First-principles data

1. adsorbate-free Si(001)-(2x1), band of the symmetric Si-Cl stretch of Cl bonded to Si (mixed with the motion of the slab's own bonds; Si-Si stretch of Si bonded to two Cl and two Si; one mode per cell) at the reacting site after the step SiCl2(g) → SiCl2* (at the two atoms of one dimer (bare Si and bare Si)), cell area 2.4 nm²: r2SCAN+rVV10 (remark: the product may have lower forms) mean length of the stretching bonds 2.046 Å, Cartesian force constant between the bond's two atoms (along the bond) 15.1 eV/Å²
2. reaction Ru(chd)(CO)* → Ru(chd)* + CO* on Ru(10-11), chd: 1,3-cyclohexadiene: rev-vdW-DF2 (remark: the barrier may be far too high, as the path may not begin at the reactant's lowest pose) Ru-C distance in the transition state (breaking bond) 2.85 Å, magnitude of the transition state's imaginary frequency (rigid slab) 16 cm-1, net Bader charge on the adsorbate in the transition state -0.21 e, zero-point correction to the forward barrier 0.09 eV
3. polar orthorhombic (Pca21) ZrO2 with Ba on 6.25% of the cation sites and compensating vacancies on 3.12% of the O sites, (001) film at +2% biaxial strain, one quasi-random Zr30Ba2O62 cell, single domain, axis 1 the long one and 3 along the polarization as counted from fluorite: r2SCAN+rVV10 (remark: not checked against measurements) elastic constant C11 223 GPa, elastic constant C22 283 GPa, elastic constant C33 296 GPa, elastic constant C23 82 GPa, elastic constant C13 61 GPa, elastic constant C12 54 GPa
4. fluorinated bixbyite Y2O3(111), with 3.1 bridging F per nm², etch step *YF2 + *O + HF(g) + H2O(g) → *YF2-F + *O-H + H2O(g) (HF splitting its H-F bond over YF2 and O, with H2O as the proton's relay), 1.94 nm² surface cell: RPBE//r2SCAN+rVV10 (remark: not checked against measurements; no saddle was found; the barrier from the intact adsorbed state is unknown) overall barrier (largest rise from any state to a later one, desorption included) 0.58 eV
5. rock salt Al0.75Sc0.25N with B on 4.17% of the cation sites, stress-free, one quasi-random Al34Sc12B2N48 cell: HSE06 on r2SCAN+rVV10 geometries (remark: the same calculation in r2SCAN+rVV10 missed its lab check) energy relative to the wurtzite phase 169.0 meV per formula unit
6. the second intermediate in the aqueous cleavage of the Si-O bond of Si(CH3)(OH)2-OSiH3 (a cluster model of a low-k organosilicate) by two HF, 3 further explicit waters, etchant at 1 mol/L, its parts already together, associative path; at this point: adduct: B3LYP-D4/C-PCM Si-O distance (bond to the leaving group) 2.023 Å, Si-F distance (new bond) 1.696 Å, angle between the new bond and the bond to the leaving group 173 degrees
7. the reaction CH3CH2CH3* → CH3CH2CH2* + H* on Si-terminated C54-TiSi2(111): harmonic transition-state theory on optB88-vdW//rev-vdW-DF2 (remark: the same calculation in rev-vdW-DF2 missed its lab check on barriers) log10 of the forward rate constant in s⁻¹ (200 °C) -3.1, log10 of the forward rate constant in s⁻¹ (300 °C) -0.5, log10 of the forward rate constant in s⁻¹ (400 °C) 1.3, log10 of the backward rate constant in s⁻¹ (300 °C, per site at unit coverages) 1.8, log10 of the reaction probability per collision from the gas (300 °C) -12.5
8. amorphous In-Ga-Zn oxide (In:Ga:Zn = 1:1:4), O atom (bonded to 1 In and 3 Zn at 1.90 to 2.33 Å), defect-free, quenched sample 3: HSE06 on r2SCAN geometries (remark: such values missed their lab check; a learned potential made the glass) quadrupole coupling C_Q of ¹⁷O -1.07 MHz